formula; space group; theory; (ρλ)_max (worst transport axis) [×10⁻¹⁶ Ω m²]
Sc4NbN5; Immm; r2SCAN; 128